Simulation summary

ωB97M-V/SMD//B3LYP-D4 predicts that the aqueous hydrolysis of the Si-N bond of SiF3-NHSiH3 (Si3N4 cluster model) assisted by ethylenediamine (EDA) (associative attack at 1 molar etchant, with 3 more water molecules included explicitly) (remark: this method missed its lab check) has an electronic energy of the fourth transition state relative to the separated reactants (H transfer) of -78.6 kJ/mol, an electronic energy of the fourth intermediate relative to the separated reactants (adduct) of -87.9 kJ/mol, an electronic energy of the fifth transition state relative to the separated reactants (Si-N breaks) of -83.1 kJ/mol and an electronic energy of the product complex relative to the separated reactants of -143.2 kJ/mol. PBE0-D3(BJ)//ωB97X-D3(BJ) gives the unimolecular decomposition of HfCl(NH2)2(g) to Hf(NH2)2(g) and Cl(g) (remark: not checked against measurements; the spin-orbit correction may lower a closed shell slightly too much) a bond dissociation energy at 0 K of 5.33 eV. rev-vdW-DF2 predicts that Ge in place of one Ta atom 1.3 Å below the Al-terminated Al3Ta(110) surface (Ge relaxes off the site) (remark: this method missed its lab check on pure metals) has a substitution energy (Ge taken from solid Ge, Ta returned to solid Ta) of 1.77 eV and a segregation energy (from the like site 4.0 Å deep, negative if this site is favored) of -0.42 eV. a mean-field microkinetic model on r²SCAN+rVV10//rev-vdW-DF2 (worse than guessing on published processes) gives thermal ALD of Mo on Mo(110) from MoO2Cl2, then CO (doses: 10 Pa for 2 s then 100 Pa for 10 s, with 5 s purges) (remark: this model missed its lab check; saturation is unsure, as dense layers rebuild the surface; no growth of Mo, with solid MoO2 favoured; that may be false, as this functional puts deposition too far uphill; not yet steady) a net Mo growth per cycle (100 °C) of 0.00 atoms/nm². r²SCAN+rVV10 gives the reaction GeH3SiH3(g) → GeH3* + SiH3* (dissociative adsorption) at two bonded surface atoms (bare Si and bare Si) on silicon (110) passivated with hydrogen except at the sites involved (cell area 1.25 nm²) (remark: its k-points omit Γ, so the gap may be too wide) a highest occupied level of the slab (before the step, relative to vacuum) of -5.14 eV and a lowest unoccupied level of the slab (before the step, relative to vacuum) of -4.16 eV. HSE06 on r²SCAN+rVV10 geometries predicts that rutile TiO2 with 3 Ga for Ti and 3 Ta for Ti in 8 formula units (one quasi-random cell, stress-free, space group Imm2) (remark: not checked against measurements) has a calculated band gap of 3.84 eV. HSE06 ΔSCF on r²SCAN+rVV10 geometries gives a surface Hf atom (bonded to 6 O, and to F of the adsorbate; 3.1 Å below the adsorbate-free surface's top heavy atom) beside intact adsorbed MoF6 on a-HfO2 (6.7 OH/nm²) (surface coverage 0.84 nm⁻²) (remark: its lab check passed, but had no case like this; one small patch, and a learned potential made the glass; partly dissociated, with a bond stretched by over 18%; a bond of the surface opens; less sure for a transition metal in a compound) a core-level Hf 4f7/2 binding-energy shift (relative to the substrate's own line) of 0.77 eV. harmonic transition-state theory on optB88-vdW//rev-vdW-DF2 gives the reaction Ti(NH)F3* → TiF3* + NH* on N/Ti-terminated TiN(100) (remark: the same calculation in rev-vdW-DF2 missed its lab check on barriers) a log10 of the forward rate constant in s⁻¹ (200 °C) of -13.9, a log10 of the forward rate constant in s⁻¹ (300 °C) of -9.1, a log10 of the forward rate constant in s⁻¹ (400 °C) of -5.7 and a log10 of the backward rate constant in s⁻¹ (300 °C, per site at unit coverages) of 7.5. transition-state theory on r²SCAN+rVV10 predicts that the reaction O-H* + Ru(EtCp)2 → O-Ru(EtCp)* + EtCpH (Ru(EtCp)2 = bis(ethylcyclopentadienyl)ruthenium) at a full inhibitor layer of (dimethylamino)trimethylsilane (bound by SiMe3(NMe2) + H* → SiC3H9* + C2H7N; 3.4 per nm²) on amorphous InGaZnO4 with 6.9 OH per nm² (1.16 nm² cell, gas at 10 Pa) (remark: not checked against measurements; crowded by its periodic images; from a constrained structure, not a true saddle; one patch of a glass that a learned potential made; the slab has a lower form; with estimated vibrations) has a Arrhenius activation energy of the reaction from the adsorbed state (250 °C) of 5.07 eV, a log10 of the prefactor of the reaction from the adsorbed state in s⁻¹ (250 °C) of 12.7 and a log10 of the rate constant of the reaction from the adsorbed state in s⁻¹ (250 °C) of -36.2. PBEsol on r²SCAN geometries gives the model's 60 N atoms bonded to six Ti in the electrode in a stack of TiN(111)/o-Hf0.5Zr0.5O2/TiN(111) capacitor (remark: atoms' shifts narrowly missed their lab check; one small model of the interface; the stack's own moments are left out) a mean initial-state N 1s binding-energy shift (relative to the mean line inside the electrode) of 0.21 eV, a lowest initial-state N 1s binding-energy shift (relative to the mean line inside the electrode) of -0.03 eV and a highest initial-state N 1s binding-energy shift (relative to the mean line inside the electrode) of 0.43 eV. HSE06 ΔSCF on r²SCAN+rVV10 geometries gives an O atom (in C6H15O3Ti; bonded to H and Ti; accepting an H bond from O, donating an H bond to O) of the adsorbed product of the step O-Ti(OiPr)3* + H2O → O-Ti(OH)(OiPr)2* + iPrOH (earlier: Ti(OiPr)4 binds at O-H and loses OiPr as iPrOH) on anatase TiO2(001) hydroxylated to 4.7 terminal OH groups/nm² (surface coverage 0.78 nm⁻²) (remark: not checked against measurements; the real surface's full reconstruction is left out; the product may have lower forms) a core-level O 1s binding-energy shift (relative to O bonded to 2 H in gaseous H2O) of -3.08 eV. r²SCAN on HSE06 geometries gives the complex formed by substitutional germanium on the silicon site and substitutional carbon on the silicon site in alpha-quartz silicon dioxide (#154) (charge +1, spin 1/2, about C1 symmetry, nucleus: O with 1 Si at 1.66 Å, with the most spin) a quadrupole coupling eQVzz/h of ¹⁷O of -15.4 MHz and a net spin on the atom (in its Voronoi cell) of 0.902 electrons. PBEsol on HSE06 geometries predicts that an O vacancy (charge +2; 3.9 Å into the amorphous Al2O3 from the interface at the N face (000-1) of Al0.25Ga0.75N; nearest its centre are O at 1.1 Å, Al at 1.9 Å and O at 2.0 Å) in a stack of Al2O3 layer on the (0001) surface of Al0.25Ga0.75N (remark: atoms' shifts narrowly missed their lab check; one small model of the interface; the glass has partly ordered; includes a wider rearrangement of the stack; atoms move off their sites) has an initial-state Al 2p binding-energy shift caused by the defect (one atom 3.1 Å from the defect's centre) of 0.13 eV, an initial-state O 1s binding-energy shift caused by the defect (one atom 3.2 Å from the defect's centre, the lower in value of 2 sorts there) of 0.34 eV, an initial-state O 1s binding-energy shift caused by the defect (one atom 3.2 Å from the defect's centre, the higher in value of 2 sorts there) of 2.14 eV, an initial-state O 1s binding-energy shift caused by the defect (one atom 3.4 Å from the defect's centre) of 0.83 eV and an initial-state O 1s binding-energy shift caused by the defect (one atom 3.5 Å from the defect's centre) of 0.49 eV. PBE0-D3(BJ) on r²SCAN+rVV10 geometries gives the reaction B-O + HCl → B-Cl + H-O of one molecule with one B-O bond in borophosphosilicate glass (Si28B6P4O75, B:P:Si = 3:2:14) (B–O scission at a site chosen as representative, 1.36 Å bond, target B bound to 3 O, leaving-group O shared by 1 B and 1 Si with a bridging angle of 137°) (remark: barely checked against measurements; the glass is a bond-switching model; probably about 0.2 eV too low, to judge by coupled cluster on molecules; the attacked bond doesn't fully break) a transition-state energy (relative to the free gas and the empty glass) of 1.27 eV and an activation barrier (from the molecule's lowest state beside the bond) of 1.32 eV. CCSD(T)//ωB97X-D3(BJ) gives the gas-phase DI channel e⁻ + ScCl3(C2H4) → 2e⁻ + ScCl2(C2H4)⁺ + Cl (remark: not checked against measurements) a thermochemical threshold energy at 0 K of 11.71 eV. r²SCAN+rVV10 predicts that the reaction Si-CH3 + HBr → Si-Br + CH4 of one molecule with one Si-CH3 bond in OSG (SiCOH) with two methyl groups per three Si atoms (modeled as Si27C18O45H54) (one site picked for a low-lying TS, d(Si–C) = 1.83 Å, attacked Si bound to 3 O + 1 C, leaving C to 3 H + 1 Si, ∠Si–C–X = 110°, 110°, 113°) (remark: not checked against measurements; the glass is a bond-switching model) has an energy of the molecule beside the bond before it reacts (relative to the free gas and the empty glass) of -0.36 eV. CCSD(T)//PBE0-D3(BJ) predicts that the gas-phase reaction Lu(NEtMe)3 → LuH(NEtMe)2 + MeN=CHMe (remark: not checked against measurements) has a reaction enthalpy at 298 K of 177.7 kJ/mol. HSE06 hybrid DFT gives a vacancy of Ge in zinc-blende SiGe (F-43m) (an ordered alloy, net spin 2 μB at charge -2 and 1 μB at charge -3) (remark: the same atoms are lower as another defect; the spin is unsure; it has rearranged away from the named sites) a transition level above valence band (-2/-3) of 0.45 eV and a transition level below conduction band (-2/-3) of 0.64 eV. transition-state theory with Eckart tunneling on PW6B95-D3(BJ)//ωB97X-D3(BJ) gives the addition RuO4(g) + SiH4(g) → RuO2(SiH3O)(OH)(g) (remark: not checked against measurements; may be far slower at low pressure) a log10 of the rate constant in cm³ molecule⁻¹ s⁻¹ (100 °C, high-pressure limit) of -16.1, a log10 of the rate constant in cm³ molecule⁻¹ s⁻¹ (200 °C, high-pressure limit) of -15.3, a log10 of the rate constant in cm³ molecule⁻¹ s⁻¹ (300 °C, high-pressure limit) of -14.7 and a log10 of the rate constant in cm³ molecule⁻¹ s⁻¹ (400 °C, high-pressure limit) of -14.3. ωB97M-V//ωB97X-D3(BJ) gives Cl atom elimination from SbFCl2 upon gas-phase electron capture to leave the SbFCl⁻ anion (remark: not checked against measurements; a ground state's spin is unsure) a thermochemical threshold energy at 0 K of 1.81 eV. r²SCAN+rVV10 gives one H2 molecule in Ta2O5 in non-crystalline form (diffusion bottleneck of a single cell, in an Ta5O5 ring, centered 1.69 Å from the closest atom of the guest-free glass, closest contact d(H–O) = 1.92 Å) (remark: a learned potential made the glass) a length of the hop over the barrier of 6.4 Å, a largest net move of an atom of the glass in the hop over the barrier of 0.5 Å, a barrier of that single hop from its shallower side (at coarser settings) of 1.06 eV and a barrier of that single hop from its deeper side (at coarser settings) of 1.39 eV. PBE0-D3(BJ)//ωB97X-D3(BJ) gives the gas-phase protolysis Al(CH3)2Cl + N2H4 → Al(NH2NH)(CH3)Cl + CH4 (remark: the same calculation in ωB97M-V missed its lab check on activation energies) an activation enthalpy at 298 K (from separated reactants, singlet path) of 2.5 kJ/mol. r²SCAN (VASP) predicts that Mo on Ru's site at the intrinsic stacking fault on (111) in cubic Ru (ruthenium metal) (#225) has a relaxation volume (far from the fault) of 2.2 Å³. rev-vdW-DF2//r²SCAN+rVV10 predicts that the reaction Zr* + 4 F* + 3 SiCl4(g) → ZrFCl3(g) + 3 SiFCl3(g) at the added Zr atom (originally bonded to 6 F) on β-ZrF4(100) + 1 ZrF4 unit (1.54 nm² supercell) (remark: r2SCAN+rVV10 missed its lab check on which materials etch) has an overall reaction energy per atom removed of 0.58 eV. Experimentally, Pt2Sn3 (P63/mmc) has a = 4.34, c = 12.96 Å (D5_b (Pt2Sn3 type)). r2SCAN meta-GGA predicts that hexagonal Pt2Sn3 (#194) has a lattice constant a of 4.370 Å and a lattice constant c of 13.059 Å. r²SCAN+rVV10 predicts that one triplet O2 molecule in amorphous SiBCN with 8% H (modelled as Si28B24N54C8H10) (at one cell's bottleneck, centred 0.59 Å from the nearest atom of the undisturbed glass, closest contact O to Si 1.92 Å, at the transition state) (remark: the glass is a bond-switching model; bonds of the glass change; the search can miss sites where the gas takes an electron or reacts; for the intact gas, which may also react with the glass; the gas reacts beyond the saddle; counted from a lower form of the glass; the gas is partly an ion, which semilocal DFT favours; some of the gas's spin passes to the glass; another electronic state may be lower) has a Bader charge of the molecule of -1.14 e, a share of the free molecule's spin that stays on it of 0.35, a bond length in the molecule of 1.397 Å, a largest displacement of an atom of the glass of 3.03 Å and a strain energy of the glass of 3.86 eV. r²SCAN+rVV10 gives a B atom (in B2H4; bonded to 4 H and B) of reacted B2H6 (split into B2H4 (on Ir and O) and 2 × H (on Ir)) on (2×2) phase of fcc-site O on Ir(111) at 1/4 ML coverage (surface coverage 0.98 nm⁻²) (remark: other products may be lower) a shortest bond length B-H of 1.19 Å, a longest bond length B-H of 1.28 Å, a bond length B-B of 1.78 Å and a height above the adsorbate-free surface's top heavy atom of 2.4 Å. harmonic transition-state theory on r²SCAN+rVV10//rev-vdW-DF2 gives the step in which adsorbed TaBr5 and adsorbed SiH3 react to give adsorbed TaBr4 and adsorbed SiH3Br on Si-terminated TaSi2(10-12) (remark: the same calculation in rev-vdW-DF2 missed its lab check on barriers; a lower path, on which other bonds change too, may exist; the barrier may be far too high, as the path may not begin at the reactant's lowest pose; only an estimate, as no saddle converged) a log10 of the forward rate constant in s⁻¹ (200 °C, per site at unit coverages) of -3.4, a log10 of the forward rate constant in s⁻¹ (300 °C, per site at unit coverages) of -0.5, a log10 of the forward rate constant in s⁻¹ (400 °C, per site at unit coverages) of 1.5 and a log10 of the backward rate constant in s⁻¹ (300 °C, per site at unit coverages) of 1.7. HSE06+rVV10 on r²SCAN+rVV10 geometries gives isolated Cr atom on substrate-free 1H-WS2 single layer with two side-by-side through-thickness S divacancies (adsorption geometry, 77-atom sheet under periodic boundary conditions) a highest filled level relative to the vacuum (on the atom's side) of -5.71 eV and a lowest empty level relative to the vacuum (on the atom's side) of -4.46 eV. r²SCAN+rVV10 gives the reaction SiH4(g) → SiH3* + H* (dissociative adsorption) at neighbouring atoms of two dimers in one row (bare Ge and bare Ge) on bare germanium (001) wafer surface, 2×1 reconstructed (2.56 nm² supercell) a Si-Ge distance at the transition state (a bond that the reaction forms) of 2.79 Å, a H-Ge distance at the transition state (a bond that the reaction forms) of 1.82 Å, a Si-H distance at the transition state (a bond that the reaction breaks) of 1.71 Å and a lower bound on the transition state's imaginary frequency of 332 cm-1. r²SCAN+rVV10 gives the ligand transfer F* + GeCl4 → Cl* + GeFCl3, which hands Cl to a top Al atom (originally bonded to 5 F) on α-AlF3(01-12) at its fivefold site (1.92 nm² cell) (remark: the ligand ends on another atom) a Cl-Al distance in the product between the atoms that were meant to bond of 3.80 Å. ωB97M(2)//PBE0-D3(BJ) predicts that the gas-phase reaction AlCl3(PMe3) → AlCl3 + PMe3 (remark: this method missed its lab check) has a bond dissociation enthalpy at 298 K of 148.5 kJ/mol.